Si(100)-(2×1), with one H on each dimer atom, reaction Si-H* + Ti(OMe)4 → Si-Ti(OMe)3* + MeOH (ligand exchange on a hydrogen-ended surface), 1.18 nm² cell / r2SCAN+rVV10 / length of the newly formed Ti–Si bond in the product: 2.58 Å